Computed values

Q: What does PET-MAD-S 1.6 (machine-learned potential) give for Ti3Sn [Cmcm]?
A: The average volume per atom is 18.0 A^3/atom.